{"compound": "C2H4O2SSe", "space_group": "No. 7", "system": "at 4.5 GPa", "method": "HSE06+D3(BJ)", "electron effective mass [mₑ]": 0.82}